Simulation summary

## amorphous In-Ga-O with In:Ga = 1:5, O atom (bonded to 1 In and 2 Ga; 2.61 Å from the defect) at an O vacancy holding one H (charge +1; as H on metal; the missing O was bonded to 1 In and 2 Ga; nearest metals Ga at 1.7 Å, Ga at 1.8 Å, In at 2.6 Å, Ga at 3.3 Å and In at 3.7 Å)
DFT-r2SCAN results
remark: such values missed their lab check; a learned potential made the glass
¹⁷O quadrupole coupling constant (C_Q): 6.18 MHz
η_Q: 0.60

## interstitial F near the a-HfO2/a-InGaZn4O7 interface, on the a-InGaZn4O7 side, 0.4 Å from interface 2, bonds to Hf: 2 at charge +1, 1 at charge -1
DFT-HSE06 results
remark: one site in one model; a metastable level; the glass itself may hold the carrier; includes a wider rearrangement of the stack; the defect moves or rebonds away from this site; not converged with the cell's size; its depth differs with its charge; this method missed its lab check; includes rebonding
vertical charge transition level above the VBM of amorphous InGaZn4O7 (charge 0 → -1): 2.98 eV
relaxation energy after the vertical transition from charge 0 to -1: 2.08 eV
mass-weighted displacement ΔQ between charge states 0 and -1: 23.2 amu^½ Å

## substitutional N on an O site near the amorphous Al2O3/amorphous InGa3Zn2O8 interface, 6.3 Å into the a-InGa3Zn2O8 from interface 1
DFT-HSE06 results
remark: one site in one model; a metastable level; the glass itself may hold the carrier; includes a wider rearrangement of the stack; its depth differs with its charge; this method missed its lab check
+2/+1 trap level above the valence band edge of amorphous InGa3Zn2O8: 2.15 eV

## HfZrO4 (space group Pc), pair made of an O vacancy defect and Y at the Zr position (Vac_O–Y_Zr), 1Hf+2Zr-coordinated O site (mean 2.11 Å), net spin polarization 0 μB in the -1 charge state and 1 μB in the -2 charge state, -1 state taken in its metastable configuration
DFT-HSE06 results
remark: one charge is never the lowest (negative U); the pair isn't bound at some charges; from an extrapolated curve; such barriers missed their lab check, and real ones can be far lower
Marcus barrier for electron capture in charge state -1: 0.08 eV

## α-Ga2O3 (R-3c) doped with In on 6.25% of the Ga sites (2.6×10²¹ cm⁻³), neutral dopants in a periodic supercell, undoped r2SCAN lattice parameters, without SOC
TASK on r²SCAN geometries results
remark: not checked against measurements
root-mean-square matrix element for electron scattering by dopants, multiplied by the cell volume, at wavevector transfer 0.86 Å⁻¹ and 1.91 eV from the band edge: 22 eV Å³

## Ga3AlP4 (space group P-43m), Na at the Ga position (Na_Ga), ordered alloy, chemical potentials referenced to the elemental phases
r²SCAN with HSE06 band edges results
remark: not checked against measurements
ΔH_f (E_F = E_VBM + E_g/2): 2.46 eV
most stable charge state with the Fermi level at midgap: -2 e

## reaction Co(Me-amd)2(g) + 2 SiH4(g) → CoSi2(s) + 2 CH3CHNCH3(g) + 2 HCN(g) + 5 H2(g), Me-amd: N,N'-dimethylacetamidinate
rev-vdW-DF2 results
remark: this method missed its lab check, putting depositions too far uphill
electronic contribution to the reaction energy: 0.90 eV
Gibbs free energy change at 200 °C for gaseous reactants and products each at 1 bar: -3.31 eV
Gibbs free energy change at 300 °C for gaseous reactants and products each at 1 bar: -4.07 eV
Gibbs free energy change at 400 °C for gaseous reactants and products each at 1 bar: -4.83 eV

## a rearranged form of fluorinated α-Al2O3(1-102), with terminal F and bridging F, after replacing 2.5 O per nm² by 2 F each, 1.22 nm² cell
rev-vdW-DF2//r²SCAN+rVV10 results
remark: a rebuilt layer, which a real surface needn't reach
vacuum level shift relative to the unmodified surface, referenced to the electrostatic potential deep in the slab: 0.83 eV

## amorphous 1:4:1 indium-gallium-zinc oxide, Zn atom (bonded to 4 O; 3.19 Å from the defect) at an O vacancy holding two H (charge +2; as one H on metal and a hydroxyl; the missing O was bonded to 1 In, 1 Ga and 1 Zn; nearest metals Ga at 2.1 Å, Zn at 2.2 Å, In at 2.7 Å, Ga at 2.8 Å and Zn at 3.1 Å)
LAK on r²SCAN geometries results
remark: such values missed their lab check; a learned potential made the glass
electric quadrupole interaction constant C_Q(⁶⁷Zn): 9.1 MHz

## adsorbate-free Ir(111) surface, ordered monolayer of the carboxylic acid C8H8O2 (R-COOH → RCOO* + ½ H2, R = benzyl)
BEEF-vdW on rev-vdW-DF2 geometries results
remark: not checked against measurements; a thicker slab probably binds a little more strongly; a small difference, which magnifies errors
incremental reaction energy per added molecule (3.93 → 4.49 nm⁻², negative if exothermic): 1.8 eV
incremental reaction energy per added molecule (4.49 → 5.24 nm⁻², negative if exothermic): 0.8 eV

## HCl-mediated Zr–O bond scission in the ZrO2 model cluster Zr(OH)F2-OZr(OH)3 in water, microsolvated by 3 additional H2O, c(preassociated etchant) = 1 mol/L, entering ligand first adds to the metal center
PBE0-D3(BJ)/SMD//B3LYP-D4 results
remark: this method missed its lab check; the metal has fewer neighbors than in many solids, so may react far more easily than its film; the metal may hold too few waters; ωB97M-V's barriers on metals are below measured ones; forms with a further bridge, which can be much lower, were left out
effective activation Gibbs energy at 25 °C (maximum rise above the lowest preceding minimum, reactants included): 46.5 kJ/mol
common logarithm of the transition-state theory (TST) rate per bond per second with 1 molar pre-associated etchant at 25 °C: 4.6

## first intermediate for Ta-O bond breaking with aqueous HF2⁻ as the etching species (Ta2O5 represented by the TaO(OH)2-OTaO(OH)2 cluster), no further explicit waters, etchant at 1 mol/L, a path on which the metal first binds the new group; at this point: with the bond whole and a new group other than water on the metal
B3LYP-D4/C-PCM results
Ta–O distance to the leaving group: 1.963 angstrom
internuclear separation R(Ta–F) of the new bond: 1.954 angstrom
angle θ between the newly formed bond and the bond to the leaving group (LG): 89 deg

## B diffusion along the Σ5 (001) twist grain boundary in fcc Rh
DFT-r2SCAN results
remark: this method missed its lab check; may depend on the cell's width
E(B_i) − E(most stable B state there): 0.00 eV

## a-HfO2 functionalized with OH at 6.7 groups/nm², F atom (bonded to C, and to Hf of the surface) of intact adsorbed CH3F, adsorbed at an areal density of 0.84/nm²
r²SCAN on r²SCAN+rVV10 geometries results
remark: one small patch, and a learned potential made the glass
net Bader charge of the fluorine atom in the ground state: -0.68 e
q_Bader(F) with the core hole (hole charge included): 0.04 e
ΔN_Bader of the adsorbate (core-hole state minus ground state, overestimates charge transfer): 0.12

## Al2SbAs (space group P-4m2), B on Al's site, an ordered alloy
r²SCAN+rVV10 with HSE06 band edges results
stable dopant charge state q (the only one): 0.00 e

## V_N near the interfaces of Si3N4 on polar-terminated Al0.25Ga0.75N, within amorphous Si3N4, 1.5 Å from interface 1 (Al0.25Ga0.75N (0001), metal face, against Si3N4), site bound to 1 Ga + 2 Si
DFT-HSE06 results
remark: one site in one model; a metastable level; the defect moves or rebonds away from this site; not converged with the cell's size; this method missed its lab check
position of the vertical +1 → 0 level above the top of the valence band of Al0.25Ga0.75N: 3.96 eV
relaxation energy after the vertical transition from charge +1 to 0: 1.21 eV
position of the vertical 0 → +1 level above the top of the valence band of Al0.25Ga0.75N: 1.64 eV
relaxation energy after the vertical transition from charge 0 to +1: 1.11 eV
mass-weighted displacement ΔQ between charge states +1 and 0: 4.4 amu^½ Å

## gas-phase dissociative ionization e⁻ + Ti(NMe2)2(OH) → Ti(NMe2)(OH) + NMe2⁺ (rearranged) + 2 e⁻
r²SCAN-D4//ωB97X-D3(BJ) results
remark: not checked against measurements
reaction threshold energy from thermochemistry at 0 K: 9.45 eV

## AuAl2 (space group Fm-3m), Rh at the Au position (Rh_Au), element-rich limits at μ_i = μ_i(pure element) or where a vacancy formation energy reaches zero, other compounds neglected
optB86b-vdW on r²SCAN geometries results
remark: not checked against measurements
heat of solution of bulk rhodium at the Au-rich limit: -0.94 eV
heat of solution of bulk rhodium at the Al-rich limit: -2.26 eV

## SiGe (F-43m) with Pb on 1.56% of the Si sites (3.7×10²⁰ cm⁻³), ordered alloy, periodic array of neutral dopants, at the undoped r2SCAN lattice, no spin-orbit coupling
DFT-r2SCAN results
remark: not checked against measurements
root-mean-square matrix element for electron scattering by dopants, multiplied by the cell volume, at wavevector transfer 0.57 Å⁻¹ and 0.04 eV from the band edge: 42 eV Å³

## Ni substituting for Sc at the Σ3 (112)[1-10] symmetric tilt grain boundary in L12 Al3Sc, 0.61 solute atoms per nm²
LAK + Landauer transport results
remark: the same calculation in r2SCAN missed its lab check on pure metals' clean boundaries; may not be converged
excess specific resistance relative to the clean boundary: 0.13 fΩ m²
area-normalized resistance: 1.91 fΩ m²
⟨R⟩, average electron reflection probability: 51.7 %
Landauer–Büttiker conductance per unit area: 0.2711 ×10¹⁵ S/m²

## hydrogenated amorphous silicon carbide (SiC:H) with 42% H (modelled as Si40C44H60), reaction Si-H + H2S → Si-SH + H2 of one molecule with one Si-H bond, mean over 3 typical bonds
PBE0-D3(BJ) on r²SCAN+rVV10 geometries results
remark: the same calculation in r2SCAN+rVV10 missed its lab check on reaction energies; the glass is a bond-switching model
reaction energy ΔE (from the isolated molecule and bare glass, byproduct released as gas, negative if favorable): 0.23 eV

## amorphous In-Ga-O with In:Ga = 2:1, O atom (bonded to 4 In; 2.47 Å from the defect) at interstitial H (charge -1; as H on metal; nearest metals Ga at 1.7 Å, In at 1.9 Å, Ga at 3.0 Å, In at 3.2 Å and In at 3.4 Å)
DFT-r2SCAN results
remark: such values missed their lab check; a learned potential made the glass; the structure isn't a minimum in HSE06; usually not the lowest form at this charge
¹⁷O quadrupole coupling constant (C_Q): -2.43 MHz
η_Q: 0.54

## bixbyite In2O3 (space group Ia-3), Ir at the In position (Ir_In), charge +1, spin 1/2, on the In site with 6 O at a mean 2.18 Å, about Ci symmetry, nucleus: In with 6 O at 2.11 to 2.29 Å, 3.35 Å from the atom with the most spin, mean of 2 alike
r²SCAN on HSE06 geometries results
spin-up minus spin-down electron count in the atom's Voronoi cell: 0.012 electrons

## Zr-O bond breaking by acid hydrolysis (H3O⁺, aqueous) in the Zr(OH)F2-OZr(OH)3 cluster model of ZrO2, hydrolytic pathway, 1 M etchant, 3 added explicit waters
LC-ωPBE-D3(BJ)/SMD//B3LYP-D4 results
remark: this method missed its lab check; includes the metal's uptake of water; the metal may hold too few waters; forms with a further bridge, which can be much lower, were left out
G(reactant complex) − G(separated reactants) at 25 °C: -113.3 kJ/mol
ΔG(separated reactants → TS) at 25 °C for Zr–O rupture: -59.4 kJ/mol
Gibbs free energy of the product complex relative to the separated reactants at 25 °C: -84.8 kJ/mol